Computed values

clean Mo(110) surface, surface Mo atom (bonded to H and 10 Mo, and to Si of the adsorbate; level with the adsorbate-free surface's top heavy atom; one of 2 alike) beside intact adsorbed SiH2(NHtBu)2, coverage 0.65 per nm²; r2SCAN+rVV10 (remark: at best metastable, as a reacted form is lower); bonded Mo–H distance 1.83 Å; smallest bond length d(Mo–Mo) 2.65 Å; Mo-Mo bond length (max) 3.21 Å; surface–adsorbate Mo–Si bond length 2.49 Å